First-principles data

Within r2SCAN+rVV10, one N2 molecule in amorphous BN with sp² bonding (site of lowest insertion energy in one supercell, nearest atom of the unperturbed glass 3.13 Å from its center, tightest contact N–B 2.97 Å, thermal motion neglected) (remark: the glass is a bond-switching model; for the intact gas, which may also react with the glass) is found to have a molecular Bader charge of -0.04 e, a molecular bond length d of 1.113 Å, a maximum displacement d_max of any glass atom of 0.04 Å and a glass deformation energy E_def of 0.01 eV.

Within ωB97M-V//ωB97X-D3(BJ), the gas-phase dissociation Sn(vinyl)3⁺ → Sn(vinyl)2 + C2H3⁺ (remark: not checked against measurements) is found to have a ΔE of dissociation at 0 K of 4.11 eV.

LaNi2AsN (space group Cmcm) (DFT-r2SCAN optimised structure, a0 < c0 < b0) was studied in LAK + Boltzmann transport with a constant relaxation time (remark: the same calculation in r2SCAN missed its lab check on Hall coefficients for a constant mean free path; a component's sign depends on the scattering that is assumed), where its initial slope dρ_H/dB of the ordinary Hall resistivity for B ∥ a at 295 K (negative if electron-like) equals 0.606 ×10⁻¹⁰ m³/C, its weak-field ordinary Hall coefficient at 295 K with the magnetic field along the b axis equals 1.02 ×10⁻¹⁰ m³/C, its ordinary Hall resistivity per unit field ρH/B at 295 K for weak B along c (negative for electron-like conduction) equals -2.00 ×10⁻¹⁰ m³/C and its orientationally averaged weak-field ordinary Hall coefficient at 295 K equals -0.122 ×10⁻¹⁰ m³/C.

the gas-phase electron-impact dissociative ionization e + ZrF4(C2H4) → ZrF4⁺ + C2H4 + 2e was studied in ωB97M-V//ωB97X-D3(BJ) (remark: not checked against measurements), where its thermochemical threshold at 0 K equals 14.14 eV.

Within harmonic transition-state theory on RPBE//rev-vdW-DF2, dissociation of adsorbed Ru(cyclo[CCHCHCHCH]) into Ru* and cyclo[CCHCHCHCH]* on Ru(10-11) is found to have a log₁₀ of the forward rate constant kf (s⁻¹) at 200 °C of 6.4, a log₁₀ of the forward rate constant kf (s⁻¹) at 300 °C of 7.6, a log₁₀ of the forward rate constant kf (s⁻¹) at 400 °C of 8.4 and a log10 of the reverse reaction rate per site in s⁻¹ at unit coverages and 300 °C of 7.5.

Within RPBE, Mg in fcc Rh at the Σ = 11 symmetric tilt boundary, GB plane (113), rotation axis [1-10] (solute concentration at the boundary of 1 atom/0.84 nm²) (remark: only its sign in r2SCAN was checked against measurements) is found to have a change in ideal work of separation per segregant atom, Rice-Wang thermodynamic model, segregant remaining at its as-fractured site (negative if embrittling) of -0.47 eV.

Within LAK + Boltzmann transport with a constant mean free path, CaZn2Si2 (space group I4/mmm) (r2SCAN-relaxed structure) (remark: the same calculation in r2SCAN missed its lab check) is found to have an apparent Hall density at T = 295 K based on the magnitude of the average RH of 1.82 ×10²² cm⁻³ and a Hall mobility μH at 295 K per nanometer of mean free path of 1.22 cm2/V·s.

Within r2SCAN on r2SCAN+rVV10 geometries, reacted Al2Cl6 (split into Al2Cl5 (on Cu) and Cl (on Cu)) on bare Cu(111) (coverage 1.14 per nm²) (remark: other products may be lower) is found to have a WF after adsorption of 5.23 eV.

Within DD-PBE0 on HSE06 geometries, the (C_i + Sn_Si) complex in diamond cubic elemental silicon (charge +1, spin 1/2, about Cs symmetry, nucleus: Si with 1 C at 1.82 Å and 3 Si at 2.34 to 2.40 Å, 1.82 Å from the atom with the most spin) (remark: sensitive to the k-mesh) is found to have a net spin within the atom's Voronoi cell of 0.022 electrons.

the 180° domain wall on (010) in polar orthorhombic (Pca21) ZrO2 (with the tetragonal pattern reversed and the polar layers shifted by half a cell, strained across the polar axis by 0% along a and -3% along b) was studied in r2SCAN+rVV10 (remark: not checked against measurements), where its domain wall formation energy (DWE) equals 189.8 mJ/m², its barrier to translate the whole wall by one step with each O remaining in its original cation tetrahedron equals 513.2 mJ/m², its 0 K critical field Ec for uniform domain wall translation without oxygen leaving its cation tetrahedron equals 25 MV/cm, its ΔP across the wall (O staying in its cation tetrahedron) equals 120.8 μC cm⁻² and its excess thickness due to the domain wall equals 7 pm.

The reaction SiHCl* → Si* + HCl(g) (elimination from an adsorbed fragment; the group's Cl leaves with one of its own H atoms) bridging neighbouring atoms of two dimers in one row (Ge and Ge) on otherwise H-terminated 1 ML Ge on Si(001)-(2×1) (periodic surface cell, 2.36 nm²) was studied in r2SCAN+rVV10, where its transition-state interatomic distance of the Cl–H bond made in the reaction equals 1.36 Å, its d(Si–Cl) at the TS (bond cleaved) equals 3.21 Å, its d(Si–H) at the TS (bond cleaved) equals 2.06 Å and its lower bound on ν‡ (imaginary mode, absolute value) equals 101 cm⁻¹.

Within HISS, interstitial Cl in amorphous InGaZnO4 of low density (5.24 g/cm³) (at a site where it rests at charge -1 as a chloride ion, with Cl bonded to In at 2.43 Å, Fermi level at the conduction band minimum, against ½Cl2) (remark: a learned potential made the glass; not checked against measurements; one site in one model) is found to have an energy of formation for charge state -1 of -1.44 eV.

one Co atom incorporated in the a-SiC:H network with 42% H (lowest-energy site per supercell, averaged over supercells) was studied in DFT-r2SCAN (remark: not checked against measurements; the glass is a bond-switching model; charge or spin leaves the guest in some cells; inside a band), where its (2+/+) charge transition level above the VBM equals -0.33 eV.

Within RPA+rSE@PBEsol//r2SCAN+rVV10, GaMe3 adsorbed on fluorinated monoclinic HfO2(-111), with 18.3 F per nm² (undissociated, 0.76 molecules/nm²) (remark: not checked against measurements; the surface is metastable, as it has a lower form) is found to have a binding energy to the surface (negative if bound) of -0.57 eV.

Within r2SCAN+rVV10, HfO2 with the monoclinic P21/c structure, Pb acceptors on 6.25% of the cation sublattice, O-site vacancies (3.12%) providing charge compensation (fully relaxed, single Hf30Pb2O62 SQS) (remark: not checked against measurements) is found to have an energy relative to the polar o-phase (Pca2_1) of -8.3 meV per formula unit.

Within RPBE on rescaled rev-vdW-DF2 geometries, one iodine atom incorporated in MnP-type RhSi at the silicon lattice site 4.2 Å below the (011) surface terminated by silicon (lattice parameters b < a < c) (remark: the same calculation in rev-vdW-DF2 missed its lab check on pure metals; a whole plane shifted sideways, so it may depend on the slab's size) is found to have a reaction energy for substituting I for Si, consuming HI(g) and yielding ½ H2(g) and Si(s) of 3.49 eV.